{"compound": "freestanding (100)-oriented Hf₀.₅Zr₀.₅O₂ thin film 3 cation layers thick, cut from the ferroelectric orthorhombic Pca2_1 phase", "system": "polar axis c, Hf and Zr in alternate planes, bare", "method": "LDA on r²SCAN+rVV10 geometries", "remark": "not checked against measurements; it may have no barrier to the lower form; only metastable", "E_surf (mean of both faces) [J/m^2]": 2.14, "energy measured from that of the bulk P21/c monoclinic structure [meV per cation]": 1179.2, "electron potential energy in vacuum outside the positive polar surface minus that outside the negative one [eV]": -0.10}
{"compound": "freestanding (010)-oriented HfO₂ thin film 2 cation layers thick, cut from the ferroelectric orthorhombic Pca2_1 phase", "system": "polar axis c, with 2 × (O replaced by 2 F) on each face per 26 Å² cell", "method": "one-shot HSE06 on r²SCAN+rVV10 orbitals and geometries", "remark": "not checked against measurements; it may have no barrier to the lower form; only metastable", "E_surf (mean of both faces, relative to the crystal and free HF and H2O at 0 K) [J/m^2]": -0.85, "energy above the monoclinic bulk (space group P21/c), with HF and H₂O referenced to the free molecules at 0 K [meV per cation]": -627.5}